With LAK on r2SCAN geometries, we obtain for an O atom (bonded to 1 In and 3 Zn at 1.97 to 2.14 Å) in amorphous multicomponent oxide with In, Ga and Zn cations in a mole ratio of 1:1:2 (quenched structure 6, no defects) (remark: such values missed their lab check; a learned potential made the glass; the sign means little, as η is near 1) a ¹⁷O quadrupole coupling constant (C_Q) of 1.37 MHz. With r2SCAN ΔSCF, we obtain for a Zn atom (neighbours O at 1.94, 2.08 and 2.10 Å; H at 1.60 Å; nearest metal In at 2.88 Å; 1.6 Å from the defect) at interstitial H (charge -1; as H on metal; nearest metals Zn at 1.6 Å, In at 2.0 Å, Zn at 2.5 Å, Zn at 2.5 Å and Ga at 3.0 Å) in amorphous-phase InGaZnO4 (remark: not checked against measurements; a learned potential made the glass; usually not the lowest form at this charge; without the cell's charged background, about 0.2 eV higher per unit of positive charge) a Zn 2p XPS binding energy shift vs. the mean over Zn atoms in the defect-free film of 0.30 eV. With DFT (LDA), we obtain for CaTiO3 in the perovskite structure with 1 Y and 1 Al substituting for Ca and Ti, respectively, per 8 f.u. (single stress-free SQS, space group P1, pseudocubic axes a ≤ b ≤ c, single-domain response at 0 K and constant strain) (remark: the same calculation in r2SCAN+rVV10 missed its lab check; the cell is polar, so this may be a frozen ferroelectric's response; r2SCAN+rVV10 overestimates undoped CaTiO3's permittivity) a dielectric constant along a between fields of ±1 MV/cm of 83.8, a ΔP_a at E = 1 MV/cm (stiffer polarity) of 7.28 μC/cm², a stored energy density at 1 MV/cm along a (stiffer field polarity) of 3.42 J/cm³, an induced polarization along the a axis at 1 MV/cm for the softer field polarity of 7.38 μC/cm² and a capacitive energy density at an a-axis electric field of 1 MV/cm with the softer polarity of 3.48 J/cm³. With RPBE on r2SCAN geometries, we obtain for one impact of a neutral 25 eV Ar atom on initially bare Cu(111), after adding 9.1 Cl per nm² (incident along the normal, aimed at a point 0.1 Å from the middle of the widest gap between the top atoms, on a line that passes 0.09 Å from Cu 0.5 Å below the top and 1.39 Å from Cu 2.5 Å below the top, slab at 0 K, at the moment of the greatest force on the projectile) (remark: not checked against measurements; one trajectory, not a mean) a potential energy referenced to the undisturbed surface and a distant projectile of 17.55 eV. With transition-state theory on optB88-vdW//r2SCAN+rVV10, we obtain for the reaction O-H* + SiH2I2 → O-SiH2I* + HI on methylated a-SiO2 (SiOCH model) with 2.8 Si-CH3 and 1.4 OH per nm² (A = 1.45 nm², P = 10 Pa) (remark: r2SCAN+rVV10 missed its lab check on sticking probabilities; one patch of a glass that a learned potential made; the slab may have a lower form) a log10(r_net / s⁻¹) per site at 150 °C, competing reactions neglected of -4.7, a log10(r_net / s⁻¹) per site at 250 °C, competing reactions neglected of -4.2, a log10(r_net / s⁻¹) per site at 350 °C, competing reactions neglected of -3.8 and a log10(r_net / s⁻¹) per site at 450 °C, competing reactions neglected of -3.5. Calculations on the Al(CH3)3 adsorbate on Rh(211) with rev-vdW-DF2 (remark: this method missed its lab check; some starts fell apart, so it may be short-lived) yield a binding energy to the surface (negative if bound) of -2.34 eV and a formation energy relative to Al(s), CH4(g) and H2(g) of -0.33 eV. With RPBE//rev-vdW-DF2, we obtain for the reaction CH3CH(CH2)NCHCNC(CH2)CH2* → CH3CH(CH2)NCHCNCCH2* + CH2* on Ni-terminated δ-Ni2Si(100) (axes b < a < c) an activation energy from the adsorbed reactant of 1.32 eV. With rev-vdW-DF2 on r2SCAN+rVV10 geometries, we obtain for the reaction Si-OH + H2 → Si-H + H2O of one molecule with one Si-OH bond in SiO2 (amorphous, Si:OH = 6:1, model formula Si36O75H6) (one representative site: d(Si–O) = 1.62 Å, ∠Si–O–H = 116°, attacked Si neighbors 4 O, leaving O neighbors 1 H + 1 Si) (remark: the same calculation in r2SCAN+rVV10 missed its lab check on reaction energies; the glass is a bond-switching model) a reaction energy ΔE (from the isolated molecule and bare glass, byproduct released as gas, negative if favorable) of 1.11 eV.